{"compound": "α-cristobalite SiO2(101) with 4.9 single silanols per nm²", "system": "reaction O-SiMe2(NMe2)* + N2H4 → O-SiMe2(NHNH2)* + HNMe2 (co-reactant's ligand exchange; following O-H* + SiMe2(NMe2)2 → O-SiMe2(NMe2)* + HNMe2; the grafted Si is bonded to one O of the surface), 1.63 nm² cell", "method": "transition-state theory on ωB97M-V//r²SCAN+rVV10", "remark": "r2SCAN+rVV10 missed its lab check on barriers; a higher saddle may lie on the way", "log10 of the rate constant of crossing the barrier in s⁻¹ (from the adsorbed state, 100 °C)": -4.3, "log10 of the rate constant of crossing the barrier in s⁻¹ (from the adsorbed state, 200 °C)": -0.8, "log10 of the rate constant of crossing the barrier in s⁻¹ (from the adsorbed state, 300 °C)": 1.5, "log10 of the rate constant of crossing the barrier in s⁻¹ (from the adsorbed state, 400 °C)": 3.1}